DFT results

orthorhombic CrSnO(BO3) [Pnma]
functional: r2SCAN+U
logarithmic volume derivative of the magnetic moment: 0.09
inverse volume compressibility: 92.9 GPa

monoclinic LaCoZn [C2/m]
functional: r²SCAN
logarithmic volume derivative of the magnetic moment: 2.11
inverse volume compressibility: 49.6 GPa

orthorhombic ZrNbMn [Imma]
functional: r²SCAN
logarithmic volume derivative of the magnetic moment: 1.38
inverse volume compressibility: 114 GPa

triclinic Ti2Nb3Pd [P-1]
functional: r²SCAN
logarithmic volume derivative of the magnetic moment: 4.35
inverse volume compressibility: 151 GPa